Simulation summary

According to HSE06+D3, xenon (P63/mmc, no. 194) (at 2 gigapascals) has an electron band mass of 0.34 m_0.